Relaxed structures from a DFT study of interstitial Cu at the Zn core of the 30° Shockley partial in ZnSe (F-43m)

They can include metastable forms and reference structures, such as a clean host or a free molecule. Learned potentials proposed many of the starting structures, and made any amorphous part.

The defect in the dipole's cell (CuSe288Zn288, charge -1), relaxed in r2SCAN:
577
Lattice="21.4935 -19.6491 0.9503 20.2659 19.6491 -1.1305 0 0 16.0278" pbc="T T T"
Se 11.007 9.369 -0.543
Zn 27.236 10.27 -0.52
Se 27.235 12.697 -0.479
Se 15.691 6.104 -0.384
Se 22.666 6.129 -0.36
Zn 18.002 6.92 -0.352
Zn 24.961 6.97 -0.424
Se 17.988 9.378 -0.378
Se 24.938 9.412 -0.432
Zn 13.332 10.167 -0.439
Zn 20.301 10.206 -0.377
Se 13.36 12.636 -0.429
Zn 15.684 13.453 -0.352
Zn 22.629 13.499 -0.381
Zn 22.731 3.679 -0.287
Se 20.314 12.66 -0.347
Se 22.666 15.947 -0.308
Zn 18.071 16.753 -0.254
Zn 20.612 0.403 -0.101
Zn 13.694 0.386 -0.038
Se 16.165 -3.697 0.145
Zn 18.452 -2.87 0.078
Zn 25.425 -2.879 0.101
Se 30.231 -3.619 0.198
Se 13.92 -6.972 0.335
Zn 30.194 -6.108 0.308
Zn 11.546 -2.866 0.291
Zn 9.291 -6.145 0.547
Se 9.273 -3.729 0.619
Zn 32.617 -2.952 0.612
Se 37.235 -3.734 0.685
Zn 30.778 0.541 0.66
Zn 4.723 -2.849 0.754
Se 39.7 -0.433 0.824
Se 4.806 -0.4 0.86
Zn 37.409 0.383 0.879
Se 32.95 -0.55 1.046
Zn 2.54 0.428 0.961
Zn 9.39 0.278 1.05
Se 37.571 2.846 1.082
Zn 5.12 3.676 1.196
Zn 33.031 3.796 1.293
Se 33.064 6.211 1.284
Se 9.815 2.759 1.364
Zn 7.517 6.896 1.396
Se 12.164 6.039 1.531
Zn 28.403 7.045 1.454
Se 28.402 9.47 1.473
Zn 26.083 13.517 1.538
Se 30.712 3.02 1.559
Zn 12.171 3.531 1.584
Zn 26.189 3.705 1.609
Se 26.132 6.15 1.573
Zn 14.479 6.873 1.607
Zn 21.49 6.943 1.641
Se 14.495 9.348 1.573
Se 21.466 9.393 1.624
Zn 16.812 10.175 1.624
Zn 23.773 10.228 1.578
Se 23.773 12.671 1.612
Se 16.955 2.844 1.715
Se 23.909 2.858 1.722
Zn 19.252 3.663 1.731
Se 19.186 6.117 1.656
Se 16.84 12.638 1.65
Zn 19.16 13.472 1.662
Se 19.212 15.929 1.74
Zn 21.537 16.775 1.71
Se 28.801 -0.371 1.822
Se 21.782 -0.422 1.92
Zn 17.147 0.394 1.906
Zn 24.064 0.41 1.888
Se 14.88 -0.43 1.967
Se 24.249 -16.766 2.114
Zn 19.631 -15.955 2.148
Se 19.632 -3.686 2.092
Se 26.656 -3.666 2.12
Zn 14.975 -2.873 2.137
Zn 21.933 -2.872 2.073
Zn 28.972 -2.822 2.126
Se 19.697 -13.5 2.216
Se 26.658 -13.504 2.225
Zn 22.023 -12.675 2.194
Se 22.043 -10.217 2.212
Zn 24.367 -9.405 2.224
Se 17.387 -6.951 2.231
Se 24.362 -6.942 2.184
Zn 19.692 -6.134 2.178
Zn 26.686 -6.135 2.222
Zn 15.115 -12.646 2.317
Se 29.018 -10.265 2.311
Se 15.105 -10.213 2.337
Zn 17.415 -9.393 2.255
Se 31.354 -6.963 2.336
Zn 12.75 -6.137 2.339
Se 12.705 -3.719 2.288
Zn 31.337 -9.446 2.394
Zn 10.458 -9.386 2.488
Se 10.446 -6.963 2.535
Zn 33.7 -6.226 2.536
Se 33.763 -3.769 2.632
Zn 8.133 -2.822 2.633
Se 5.827 -3.704 2.741
Zn 36.093 -2.919 2.701
Zn 40.861 0.412 2.837
Se 36.307 -0.457 2.91
Zn 6.015 0.37 2.87
Se 8.225 -0.462 2.981
Se 1.383 -0.415 2.957
Zn 34.048 0.413 2.994
Zn 36.471 3.706 3.104
Se 6.261 2.843 3.199
Se 34.166 2.863 3.218
Zn 31.911 7.029 3.304
Zn 8.662 3.504 3.381
Se 8.67 6.031 3.403
Zn 29.525 3.896 3.53
Se 29.576 6.291 3.463
Zn 10.987 6.871 3.511
Se 11.003 9.359 3.461
Zn 27.234 10.27 3.487
Se 27.234 12.697 3.527
Se 13.431 2.795 3.627
Se 27.331 2.893 3.644
Se 15.687 6.096 3.62
Se 22.664 6.131 3.646
Zn 24.959 6.97 3.578
Se 17.988 9.375 3.629
Se 24.937 9.412 3.574
Zn 13.331 10.153 3.574
Zn 20.3 10.205 3.629
Se 13.366 12.622 3.594
Zn 22.629 13.499 3.625
Se 20.44 2.852 3.746
Zn 15.726 3.631 3.692
Zn 22.73 3.683 3.712
Zn 17.997 6.916 3.651
Se 20.314 12.659 3.66
Zn 15.689 13.446 3.658
Se 22.667 15.947 3.701
Zn 27.552 0.453 3.78
Zn 18.079 16.749 3.757
Se 11.441 -0.514 3.858
Se 18.324 -0.421 3.928
Se 25.279 -0.413 3.891
Zn 20.606 0.404 3.905
Zn 13.65 0.321 3.973
Se 20.766 -16.78 4.143
Zn 23.102 -15.95 4.121
Se 16.157 -3.689 4.149
Se 23.132 -3.678 4.087
Zn 18.448 -2.868 4.084
Zn 25.446 -2.87 4.098
Se 23.171 -13.49 4.194
Zn 18.565 -12.669 4.231
Zn 25.505 -12.682 4.222
Se 25.53 -10.214 4.233
Zn 20.886 -9.4 4.216
Se 20.869 -6.947 4.183
Se 27.87 -6.938 4.243
Zn 16.214 -6.128 4.235
Zn 23.183 -6.136 4.178
Se 30.209 -3.616 4.202
Se 16.249 -13.498 4.3
Se 18.571 -10.22 4.252
Zn 13.943 -9.39 4.349
Zn 27.863 -9.416 4.295
Se 13.917 -6.961 4.338
Zn 30.194 -6.112 4.314
Zn 11.563 -2.846 4.329
Se 11.628 -10.194 4.477
Zn 9.286 -6.13 4.558
Se 9.271 -3.721 4.617
Zn 32.56 -2.93 4.599
Se 37.243 -3.74 4.699
Zn 4.722 -2.848 4.764
Se 39.721 -0.438 4.843
Se 4.806 -0.399 4.883
Se 32.794 -0.441 4.949
Zn 37.448 0.404 4.915
Zn 2.541 0.428 4.974
Se 37.591 2.858 5.093
Zn 5.108 3.682 5.188
Zn 33.089 3.782 5.227
Se 33.063 6.203 5.29
Zn 30.75 0.667 5.357
Se 9.896 2.765 5.437
Zn 7.512 6.912 5.372
Se 30.758 3.034 5.457
Se 12.183 6.082 5.536
Zn 28.396 7.056 5.478
Se 28.399 9.477 5.485
Zn 26.088 13.527 5.541
Zn 12.204 3.601 5.583
Zn 26.156 3.718 5.636
Se 26.125 6.16 5.583
Zn 14.502 6.889 5.615
Zn 21.485 6.945 5.646
Se 14.505 9.358 5.585
Se 21.466 9.395 5.63
Zn 16.821 10.179 5.632
Zn 23.772 10.233 5.582
Se 23.778 12.677 5.618
Se 16.948 2.845 5.717
Se 23.892 2.856 5.727
Zn 19.244 3.664 5.733
Se 19.182 6.118 5.662
Se 16.846 12.64 5.661
Zn 19.165 13.471 5.672
Zn 21.538 16.775 5.719
Zn 10.273 0.278 5.766
Se 19.216 15.927 5.751
Se 21.795 -0.42 5.915
Se 28.706 -0.408 5.863
Zn 17.144 0.396 5.917
Zn 24.081 0.41 5.874
Se 14.879 -0.434 5.984
Se 24.243 -16.765 6.122
Se 19.635 -3.685 6.094
Se 26.648 -3.671 6.133
Zn 21.936 -2.871 6.075
Zn 19.643 -15.949 6.16
Se 19.704 -13.496 6.226
Se 26.655 -13.499 6.226
Zn 22.028 -12.673 6.203
Se 22.046 -10.215 6.22
Zn 24.369 -9.405 6.233
Se 17.387 -6.951 6.234
Se 24.361 -6.943 6.192
Zn 19.693 -6.133 6.182
Zn 26.684 -6.143 6.234
Zn 14.983 -2.872 6.155
Zn 28.977 -2.886 6.166
Zn 15.117 -12.648 6.313
Se 29.018 -10.253 6.308
Se 15.104 -10.215 6.341
Zn 17.414 -9.394 6.26
Se 31.356 -6.956 6.342
Se 12.716 -3.732 6.306
Zn 31.342 -9.444 6.398
Zn 12.753 -6.151 6.354
Zn 10.458 -9.388 6.496
Se 10.446 -6.966 6.539
Zn 33.694 -6.191 6.531
Se 33.74 -3.714 6.612
Se 5.842 -3.691 6.748
Zn 8.165 -2.854 6.652
Zn 36.09 -2.913 6.7
Se 8.214 -0.435 6.908
Se 36.243 -0.445 6.891
Zn 5.982 0.446 6.879
Zn 40.866 0.415 6.856
Se 1.383 -0.415 6.97
Zn 33.989 0.444 6.964
Zn 36.472 3.704 7.106
Se 6.273 2.887 7.196
Se 34.15 2.88 7.218
Zn 31.903 7.017 7.312
Zn 8.672 3.622 7.368
Se 8.665 6.103 7.397
Zn 29.552 3.819 7.462
Se 29.58 6.235 7.452
Zn 11.001 6.884 7.525
Se 11.008 9.372 7.47
Zn 27.226 10.285 7.493
Se 27.232 12.708 7.535
Se 13.444 2.825 7.633
Se 27.325 2.89 7.645
Se 15.692 6.102 7.632
Zn 24.948 6.978 7.586
Se 17.991 9.376 7.638
Se 24.932 9.419 7.58
Zn 13.332 10.173 7.577
Zn 20.303 10.204 7.639
Se 13.36 12.645 7.59
Zn 22.633 13.498 7.634
Se 20.429 2.85 7.749
Zn 15.748 3.641 7.707
Zn 22.713 3.684 7.719
Se 22.657 6.132 7.651
Zn 18.003 6.918 7.663
Se 20.318 12.657 7.669
Zn 15.687 13.455 7.663
Se 22.67 15.946 7.708
Zn 27.495 0.459 7.843
Zn 18.074 16.754 7.762
Se 11.451 -0.465 7.937
Se 18.328 -0.425 7.929
Se 25.243 -0.423 7.903
Zn 20.608 0.402 7.901
Zn 13.693 0.386 7.976
Zn 23.106 -15.948 8.134
Se 23.124 -3.683 8.095
Zn 18.452 -2.871 8.09
Zn 25.436 -2.879 8.115
Se 20.772 -16.778 8.156
Se 23.175 -13.489 8.203
Zn 18.561 -12.67 8.236
Zn 25.512 -12.686 8.232
Se 25.532 -10.218 8.241
Zn 20.883 -9.402 8.223
Se 20.864 -6.949 8.19
Zn 16.216 -6.136 8.241
Zn 23.178 -6.14 8.187
Se 16.165 -3.698 8.158
Se 30.207 -3.627 8.227
Se 16.244 -13.498 8.304
Se 18.567 -10.221 8.258
Zn 27.866 -9.429 8.307
Se 13.919 -6.973 8.348
Se 27.868 -6.947 8.253
Zn 30.193 -6.125 8.327
Zn 11.546 -2.865 8.305
Zn 13.94 -9.402 8.356
Se 11.623 -10.206 8.483
Zn 9.291 -6.143 8.562
Se 9.273 -3.727 8.633
Zn 32.558 -2.915 8.613
Se 37.235 -3.731 8.699
Zn 4.726 -2.848 8.77
Se 39.689 -0.433 8.841
Se 4.811 -0.399 8.877
Se 32.77 -0.428 8.939
Zn 37.405 0.403 8.91
Zn 2.547 0.429 8.98
Zn 9.39 0.279 9.065
Se 37.577 2.855 9.101
Zn 5.122 3.677 9.211
Zn 33.078 3.778 9.245
Se 33.059 6.2 9.299
Se 9.816 2.761 9.378
Se 30.744 3.034 9.445
Zn 7.519 6.897 9.41
Zn 28.392 7.061 9.449
Zn 30.735 0.665 9.46
Se 12.165 6.04 9.544
Se 28.398 9.48 9.477
Zn 12.172 3.532 9.599
Zn 26.14 3.724 9.64
Se 26.12 6.164 9.582
Zn 14.48 6.874 9.622
Se 14.496 9.349 9.586
Se 21.466 9.391 9.64
Zn 16.814 10.175 9.638
Zn 23.772 10.228 9.596
Se 23.774 12.671 9.629
Zn 26.082 13.52 9.556
Se 16.955 2.842 9.73
Se 23.879 2.856 9.727
Zn 19.251 3.661 9.748
Se 19.186 6.115 9.672
Zn 21.489 6.941 9.659
Se 16.843 12.638 9.663
Zn 19.162 13.471 9.677
Zn 21.539 16.774 9.724
Se 19.215 15.928 9.753
Se 21.77 -0.426 9.92
Se 28.683 -0.42 9.868
Zn 17.148 0.392 9.918
Zn 24.047 0.409 9.886
Se 14.88 -0.431 9.98
Se 24.252 -16.766 10.131
Se 19.629 -3.689 10.103
Se 26.64 -3.676 10.145
Zn 21.929 -2.875 10.085
Zn 19.633 -15.951 10.165
Se 19.699 -13.498 10.233
Se 26.66 -13.504 10.239
Zn 22.023 -12.675 10.209
Se 22.042 -10.218 10.226
Zn 24.365 -9.409 10.239
Se 17.384 -6.954 10.244
Se 24.357 -6.946 10.199
Zn 19.689 -6.137 10.19
Zn 26.68 -6.147 10.243
Zn 14.975 -2.874 10.15
Zn 28.97 -2.898 10.197
Zn 15.113 -12.652 10.318
Se 29.02 -10.264 10.324
Se 15.101 -10.218 10.35
Zn 17.411 -9.396 10.267
Se 12.705 -3.72 10.301
Zn 31.34 -9.445 10.409
Se 31.355 -6.96 10.353
Zn 12.75 -6.138 10.352
Zn 10.458 -9.387 10.502
Se 10.446 -6.964 10.548
Zn 33.69 -6.183 10.537
Se 33.733 -3.711 10.618
Zn 8.135 -2.821 10.648
Zn 36.08 -2.91 10.705
Se 5.828 -3.702 10.758
Zn 40.859 0.412 10.849
Se 36.223 -0.444 10.893
Zn 6.018 0.371 10.887
Se 8.228 -0.462 10.997
Se 1.381 -0.415 10.971
Zn 33.949 0.409 11.02
Zn 36.445 3.701 11.109
Se 6.262 2.843 11.214
Se 34.135 2.861 11.227
Zn 31.907 7.02 11.322
Zn 8.664 3.504 11.396
Zn 29.488 3.899 11.386
Se 8.671 6.031 11.417
Se 29.566 6.294 11.439
Zn 10.988 6.872 11.525
Se 11.004 9.361 11.475
Zn 27.235 10.268 11.503
Se 27.235 12.695 11.542
Se 13.433 2.794 11.641
Se 27.303 2.894 11.635
Se 15.689 6.096 11.634
Zn 24.959 6.97 11.601
Se 17.988 9.375 11.644
Se 24.937 9.412 11.591
Zn 13.328 10.166 11.579
Zn 20.301 10.204 11.646
Se 13.359 12.637 11.588
Zn 22.63 13.498 11.642
Zn 15.727 3.631 11.708
Zn 22.729 3.679 11.739
Se 22.664 6.128 11.662
Zn 17.999 6.916 11.668
Se 20.314 12.658 11.675
Zn 15.685 13.453 11.665
Se 22.667 15.946 11.716
Zn 27.472 0.459 11.832
Se 20.439 2.849 11.763
Zn 18.072 16.753 11.763
Se 11.444 -0.514 11.873
Se 18.322 -0.424 11.94
Se 25.212 -0.424 11.899
Zn 20.603 0.4 11.916
Zn 13.653 0.321 11.988
Zn 23.102 -15.951 12.137
Se 23.116 -3.689 12.102
Zn 18.445 -2.871 12.097
Zn 25.427 -2.877 12.128
Se 20.766 -16.781 12.159
Se 23.169 -13.492 12.209
Zn 18.555 -12.674 12.243
Zn 25.505 -12.685 12.236
Se 25.528 -10.219 12.247
Zn 20.88 -9.406 12.23
Se 20.86 -6.954 12.197
Zn 16.212 -6.131 12.248
Zn 23.174 -6.144 12.195
Se 16.155 -3.691 12.162
Se 30.215 -3.634 12.236
Se 16.238 -13.503 12.31
Se 18.564 -10.225 12.265
Zn 27.861 -9.422 12.31
Se 27.866 -6.947 12.26
Zn 30.192 -6.119 12.336
Zn 11.565 -2.847 12.344
Zn 13.939 -9.393 12.361
Se 13.915 -6.964 12.351
Se 11.626 -10.201 12.489
Zn 9.287 -6.131 12.572
Se 9.272 -3.722 12.631
Zn 32.57 -2.854 12.622
Se 37.236 -3.735 12.697
Zn 4.723 -2.849 12.781
Se 39.695 -0.433 12.839
Se 4.806 -0.4 12.897
Se 32.675 -0.415 12.944
Zn 37.408 0.388 12.904
Zn 2.54 0.426 12.987
Se 37.57 2.85 13.097
Zn 5.108 3.68 13.203
Zn 32.995 3.76 13.217
Se 30.649 3.047 13.338
Se 33.053 6.189 13.309
Zn 7.511 6.91 13.386
Se 9.897 2.765 13.451
Se 12.183 6.082 13.55
Zn 28.403 7.038 13.483
Se 28.402 9.464 13.494
Zn 12.205 3.601 13.597
Se 26.13 6.149 13.598
Zn 14.5 6.893 13.625
Se 14.501 9.362 13.591
Se 21.468 9.393 13.646
Zn 16.818 10.183 13.644
Zn 23.775 10.231 13.601
Se 23.778 12.675 13.635
Zn 26.09 13.522 13.558
Se 16.951 2.844 13.733
Se 23.905 2.855 13.746
Zn 26.185 3.705 13.678
Se 19.185 6.117 13.678
Zn 21.49 6.942 13.665
Se 16.841 12.644 13.67
Zn 19.16 13.474 13.683
Zn 21.533 16.776 13.731
Se 28.584 -0.454 13.819
Zn 10.273 0.277 13.78
Zn 19.249 3.662 13.753
Se 19.209 15.93 13.759
Se 21.777 -0.425 13.933
Zn 17.148 0.395 13.933
Zn 24.06 0.406 13.902
Se 14.882 -0.434 13.999
Se 24.243 -16.767 14.137
Se 19.627 -3.689 14.109
Zn 21.927 -2.875 14.092
Zn 19.63 -15.954 14.169
Se 19.695 -13.501 14.239
Se 26.654 -13.501 14.24
Zn 22.021 -12.679 14.216
Se 22.038 -10.223 14.234
Zn 24.362 -9.416 14.247
Se 17.383 -6.955 14.248
Se 24.349 -6.957 14.207
Zn 19.688 -6.137 14.197
Se 26.623 -3.699 14.151
Zn 14.984 -2.873 14.169
Zn 28.943 -2.882 14.176
Zn 30.713 0.601 14.192
Zn 15.098 -12.653 14.315
Se 29.017 -10.257 14.323
Zn 17.409 -9.398 14.273
Zn 26.671 -6.16 14.251
Se 12.717 -3.734 14.32
Se 15.098 -10.218 14.354
Zn 31.341 -9.447 14.414
Se 31.357 -6.963 14.359
Zn 12.753 -6.153 14.368
Zn 10.458 -9.392 14.509
Zn 33.694 -6.193 14.537
Se 10.446 -6.969 14.552
Se 33.752 -3.729 14.608
Zn 8.164 -2.856 14.666
Zn 36.093 -2.912 14.709
Se 5.843 -3.694 14.763
Se 36.256 -0.452 14.889
Se 8.213 -0.436 14.921
Zn 5.981 0.444 14.893
Zn 40.853 0.411 14.855
Se 1.373 -0.415 14.978
Zn 33.932 0.298 14.979
Zn 36.527 3.74 15.117
Se 34.145 2.825 15.223
Se 6.273 2.885 15.211
Zn 31.897 7.019 15.323
Zn 8.671 3.621 15.382
Se 8.664 6.1 15.411
Cu 31.777 2.336 15.451
Zn 29.585 3.839 15.503
Se 29.577 6.253 15.473
Zn 10.999 6.882 15.54
Se 13.444 2.825 15.647
Se 27.364 2.853 15.66
Zn 15.748 3.642 15.72
Se 20.441 2.851 15.768
Se 18.331 -0.423 15.949
Se 25.215 -0.429 15.929
Zn 27.497 0.382 15.855
Se 11.451 -0.466 15.951
Zn 23.1 -15.95 16.145
Se 23.113 -3.69 16.11
Se 20.763 -16.781 16.164
Se 23.171 -13.491 16.216
Zn 18.56 -12.668 16.25
Zn 25.509 -12.688 16.246
Zn 20.881 -9.404 16.237
Se 20.86 -6.953 16.205
Zn 23.174 -6.144 16.201
Se 16.233 -13.483 16.316
Se 18.564 -10.221 16.272
Se 25.531 -10.22 16.255
Zn 27.866 -9.429 16.321
Se 27.872 -6.949 16.266
Zn 16.216 -6.135 16.256
Zn 13.94 -9.4 16.37
Se 11.625 -10.202 16.498
